DFT results

r2SCAN+rVV10 gives MoSeS (P-3m1) a Δa/a (%) per 1% ΔV/V of 0.08 and a Δc/c0 in percent at a ΔV/V0 of 1% of 0.84.